1. wurtzite gallium nitride (space group P6_3mc, no. 186), complex of a vacancy on the nitrogen sublattice and iron substituting for gallium, charge +3, spin 5/2, about C3v symmetry, nucleus: Ga with 4 N at 1.94 to 1.96 Å, 4.11 Å from the atom with the most spin, mean of 3 alike: HSE06 (remark: the isotropic part lacks core polarization) principal ⁶⁹Ga hyperfine value (smallest in size) 0.10 MHz, principal ⁶⁹Ga hyperfine value (middle in size) -0.67 MHz, principal ⁶⁹Ga hyperfine value (largest in size) -0.69 MHz
2. gas-phase dissociation Sb(SiMe3)2⁺ → Sb(SiMe3)⁺ (rearranged) + SiMe3: ωB97M-V//ωB97X-D3(BJ) (remark: not checked against measurements; a ground state's spin is unsure) dissociation energy at 0 K 3.09 eV
3. the gas-phase reaction ReO3H → ReO3 + H: PBE0-D3(BJ) Re-H distance to the leaving ligand in the reactant 1.666 Å, total Wiberg-Mayer bond order to the leaving ligand 0.76, relaxed force constant of the bond that breaks 270 N/m, Bader charge on the leaving ligand in the reactant -0.22 e, electronic dissociation energy to unrelaxed fragments 348 kJ/mol
4. an isolated pair of neutral Zr and Pt atoms, lowest electronic state found, relative to the separate atoms: scalar-relativistic PBE0 (remark: not checked against measurements; lacks spin-orbit coupling, which matters here) interaction energy (1.8 Å apart) -0.821 eV, interaction energy (2 Å apart) -4.161 eV
5. gaseous BOF2⁻, singlet, anion of: difluorooxoboron: ωB97X-D3(BJ) B-O distance 1.274 Å, B-F distance (center to ligand) 1.406 Å, F-B-F angle 106 degrees, F-B-O angle 127 degrees
6. a-SiO2 (4.1 OH/nm²), (diisopropylamino)silane adsorbed, simulation cell cross-section 1.45 nm²: transition-state theory on r2SCAN+rVV10 (remark: not checked against measurements; one patch of a glass that a learned potential made; the reference surface relaxed to a lower form; the slab has a lower form) Arrhenius activation energy of molecular desorption (250 °C) 1.01 eV, log10 of the prefactor of molecular desorption in s⁻¹ (250 °C) 19.4, log10 of the rate constant of molecular desorption in s⁻¹ (150 °C) 7.3, log10 of the rate constant of molecular desorption in s⁻¹ (250 °C) 9.7, log10 of the rate constant of molecular desorption in s⁻¹ (350 °C) 11.2, log10 of the rate constant of molecular desorption in s⁻¹ (450 °C) 12.3
7. an O vacancy holding two H in amorphous In-Ga-Zn oxide (In:Ga:Zn = 5:1:3), mean over sites, Fermi level at the conduction band minimum, against ½O2 and ½H2: HISS (remark: a learned potential made the glass; not checked against measurements) formation energy (charge +2) 2.66 eV, formation energy (charge 0) 3.79 eV
8. Mn at the Σ5 symmetric tilt grain boundary on the (310) plane with [001] tilt axis in fcc Cu, one solute per 0.81 nm² of boundary area: r²SCAN (remark: this method missed its lab check) segregation energy from a substitutional site in bulk Cu (negative if bound) (most stable site) -0.56 eV
9. the gas-phase reaction Ti(NiPr2)(OMe)3 → Ti(NHiPr)(OMe)3 + propene: PBE0-D3(BJ) magnitude of the transition state's imaginary frequency 714 cm-1, C-H distance in the transition state (breaking bond) 1.747 Å, N-C distance in the transition state (breaking bond) 1.570 Å, N-H distance in the transition state (forming bond) 1.121 Å
10. zirconium (space group P6_3/mmc, no. 194), interstitial silicon (Si_i) diffusion: optB86b-vdW on r2SCAN geometries (remark: not checked against measurements) solution energy at the highest saddle (against bulk Si) 0.81 eV
11. CHNC adsorbed on Mo(111): RPBE//rev-vdW-DF2 (remark: the same calculation in rev-vdW-DF2 missed its lab check) formation energy (against CH4(g), NH3(g) and H2(g)) 3.15 eV
12. TiO2 with a rutile-type crystal structure, (110) film at -1% biaxial strain, space group Cmmm, the ideal rutile cell's axes a ≤ b: LDA (remark: the same calculation in PBEsol on the r2SCAN+rVV10 structure missed its lab check; its symmetry isn't settled) optical permittivity along a 7.41, optical permittivity along b 7.41, optical permittivity along c 8.79
13. indium zinc oxide (amorphous, 1 In per 1 Zn), O atom (neighbours Zn at 2.16 Å (which has 4 O), Zn at 2.27 Å (4 O), In at 2.30 Å (5 O), In at 2.35 Å (6 O), In at 2.40 Å (6 O)), undefected host, quenched structure no. 4: r²SCAN (remark: not checked against measurements; a learned potential made the glass) initial-state O 1s binding-energy shift (relative to its element's mean in the defect-free film) 0.06 eV
14. the gas-phase dissociative electron attachment e⁻ + Si(O)HMe → Si(O)Me⁻ + H: B2GP-PLYP-D3(BJ)//ωB97X-D3(BJ) (remark: not checked against measurements) thermochemical threshold energy at 0 K 1.70 eV
15. monoclinic hafnium oxide, nitrogen substituting for oxygen, O site with Hf coordination number 3 and average bond distance 2.08 Å, supercell moment 1 μB for charge +2, 0 μB for charge +1, metastable atomic arrangement for charge +1: r²SCAN (remark: it has rearranged away from the named sites; one charge is never the lowest (negative U); from an extrapolated curve; such values missed their lab check) relaxation energy (charge +2, from the geometry of charge +1) 1.56 eV, Huang Rhys factor (charge +2, from the geometry of charge +1) 62
16. corundum-type gallium oxide, phosphorus interstitial, atoms exchanged with reservoirs of the pure elements: r2SCAN with HSE06 band edges (remark: a lower state may be missing; an unsure finite-size correction; not checked against measurements) formation energy with Fermi level in mid gap 0.84 eV, most stable charge with Fermi level in mid gap 3 e
17. surface reaction CH2NC_ads → CH2_ads + CN_ads at the Al/Rh-terminated (110) surface of RhAl: harmonic transition-state theory on r2SCAN+rVV10//rev-vdW-DF2 (remark: the same calculation in rev-vdW-DF2 missed its lab check on barriers) log10 of the forward rate constant in s⁻¹ (200 °C) 6.7, log10 of the forward rate constant in s⁻¹ (300 °C) 7.9, log10 of the forward rate constant in s⁻¹ (400 °C) 8.7, log10 of the backward rate constant in s⁻¹ (300 °C, per site at unit coverages) 5.0
18. aq. reaction forming SiF(NH2)3 plus Si(NH2)4 from HF plus Si(NH2)3(NHSi(NH2)3), 1 M undissociated species in pure water, implicit solvent only: r2SCAN-D4/SMD//B3LYP-D4 (remark: checked against only a few measurements; the continuum hydrates HF too weakly) Gibbs energy of reaction at 25 °C -93.2 kJ/mol
19. gaseous Al(CH3C(CH3)O)(CH3)2: ωB97M-V//ωB97X-D3(BJ) ground-state spin multiplicity 2
20. vitreous MgSiO3, one H2 molecule, in the ring of 1 Mg, 4 Si and 5 O forming one cell's limiting constriction, whose centre lies 1.74 Å from the nearest atom of the undistorted network, shortest contact 2.10 Å for H···O: r2SCAN+rVV10 (remark: not checked against measurements; a learned potential made the glass) barrier to permeation (highest point of the easiest path through the glass, relative to the free gas) 1.31 eV, barrier to diffusion (highest point of the easiest path through the glass, relative to the lowest site) 1.45 eV, zero-point correction to the barrier to permeation 0.19 eV
21. gas-phase dissociative electron attachment e⁻ + ZnH(OiPr) → ZnH + OiPr⁻: ωB97M-V//ωB97X-D3(BJ) (remark: not checked against measurements) thermochemical threshold energy at 0 K 2.04 eV
22. amorphous InGaZnO4 (cooled at 270 K/ps), O atom (neighbours Ga at 1.86 Å (which has 4 O), Zn at 2.06 Å (5 O), Zn at 2.13 Å (4 O), Zn at 2.15 Å (4 O); 2.4 Å from the defect) at interstitial H (charge 0; as H on metal; nearest metals Zn at 1.7 Å, Zn at 1.7 Å, Zn at 2.6 Å, Zn at 2.7 Å and Zn at 3.0 Å): r²SCAN (remark: a learned potential made the glass; this form is never the stable one in HSE06) net s spin on the atom (in its PAW sphere) 0.004 electrons, net p spin on the atom (in its PAW sphere) 0.077 electrons
23. the reaction CH3OH* → CH3O* + H* on Al/Ir-terminated IrAl(110): RPBE//rev-vdW-DF2 (remark: not checked against measurements) reaction energy (each species adsorbed separately) -0.41 eV
24. gas-phase oxidative addition Ru(CH3)Cp(CO) + HCl → RuH(CH3)CpCl(CO): ωB97M-V//ωB97X-D3(BJ) (remark: this method missed its lab check on transition metals' reaction enthalpies; a species has a lower, rearranged form) reaction enthalpy at 298 K -92.8 kJ/mol, Gibbs energy of reaction at 100 °C and 1 bar -32.5 kJ/mol, Gibbs energy of reaction at 200 °C and 1 bar -16.3 kJ/mol, Gibbs energy of reaction at 300 °C and 1 bar -0.2 kJ/mol, Gibbs energy of reaction at 400 °C and 1 bar 15.9 kJ/mol